Simulation summary

[PBEsol] PdRh8 in I4/mmm, (110) face, t_film = 11.4 Å: near-Fermi-level density of states (DOS, window half-width ≈ 0.2 eV) = 1.570 states/eV per atom